Computed values

| Crystal | Symmetry | Case | Theory | Remark | Defect formation energy [eV] |
|---|---|---|---|---|---|
| Sr₂Au₆Ge₃ | P31m | neutral Sr vacancy, 33-atom host supercell, chemical potentials taken from the elemental phases | DFT-r2SCAN | doubtful | 3.56 |
| Sc₄Pt₂PdAg | R3̄m | neutral Sc-on-Pt antisite, 32-atom host supercell, chemical potentials taken from the elemental phases | DFT-PBEsol | - | 3.24 |
| NaCl-type YP | - | neutral Y self-interstitial, Y-rich limit, 32-atom supercell | DFT-PBEsol | - | 3.84 |
| ErPd2In | Fm-3m | neutral In-on-Er antisite, 32-atom cell, from the pure elements | DFT-PBEsol | doubtful | 1.08 |
| Au₃InGaSn | P2₁/m | neutral Sn-on-Ga antisite, 24-atom host supercell, chemical potentials taken from the elemental phases | DFT-HSE06 | doubtful: it includes the strain energy of another functional's geometry | 0.39 |
| Ti5Si | R32 | neutral N interstitial, 24-atom cell, Ti-rich | DFT (LDA) | doubtful: it includes the strain energy of another functional's geometry | -3.35 |
| Hf₆GeAs₂ | P31m | neutral O interstitial defect, 27-atom host supercell, chemical potentials taken from the elemental phases | DFT-HSE06 | doubtful: it includes the strain energy of another functional's geometry | -3.51 |
| TaWMoP3 | R3 | neutral W interstitial, 24-atom cell, from the pure elements | DFT-HSE06 | doubtful: it includes the strain energy of another functional's geometry | 7.98 |
| BaPd2Bi3 | R-3m | neutral Bi interstitial, 24-atom cell, from the pure elements | PET-OMAD-S (machine-learned potential) | - | 0.19 |
| Sc₆AsP₂Sb₃ | C2/m | neutral Sb-on-P antisite, 36-atom host supercell, chemical potentials taken from the elemental phases | DFT-PBEsol | - | 1.38 |
| Zn₂Al₃ | P3̄m1 | neutral B interstitial defect, Al-rich limit, 35-atom supercell | DFT-PBEsol | - | 0.52 |
| Sr₂RuFeO₆ | C2/m | neutral Ru vacancy, 40-atom host supercell, chemical potentials taken from the elemental phases | r2SCAN+rVV10 | doubtful: it includes the strain energy of another functional's geometry | 5.25 |